r²SCAN predicts that CaIrIn5 in P4/mmm has a reflectance at a wavelength of 450 nm of 62 %, a reflectance at a wavelength of 550 nm of 61 %, a reflectance at a wavelength of 633 nm of 64 % and a reflectance at a wavelength of 650 nm of 64 %.

r²SCAN predicts that intermetallic SrMg2Au2 in P4/mmm has a reflectance at a wavelength of 450 nm of 77 %, a reflectance at a wavelength of 550 nm of 80 %, a reflectance at a wavelength of 633 nm of 81 % and a reflectance at a wavelength of 650 nm of 81 %.